hexagonal La2O3 (P-3m1), Si on La's site next to Zr on La's site, charge +1, spin 1/2, about Cs symmetry, nucleus: La with 7 O at 2.40 to 2.66 Å, 4.01 Å from the atom with the most spin, mean of 2 alike
functional: r²SCAN on HSE06 geometries
remark: hardly checked against measurements for such a metal; this charge is never the stable one; the isotropic part lacks core polarization
isotropic ¹³⁹La hyperfine coupling a: 20.5 MHz
axial ¹³⁹La hyperfine coupling b (A∥ = a + 2b): 0.87 MHz